DFT results

We ran PBEsol on the (110) surface of RbAlS2 (space group Ama2) (13.1 Å film) and found that its CBM depth below vacuum is 2.66 eV. We ran r2SCAN on a (0001) film of Ge3N4 (about 8 Å thick, with As for the outermost N) and found that its CBM depth below vacuum is 4.59 eV. When the (11-20) surface of Ga4NP2Sb (space group P3m1) (3.8 Å film) is calculated with r2SCAN, the CBM depth below vacuum is 3.54 eV. We ran r²SCAN+D3(BJ) on a two-dimensional crystal of In7GaSe8 (space group Cm, monoclinic) (1 ML) (remark: doubtful) and found that its CBM depth below vacuum is 4.15 eV.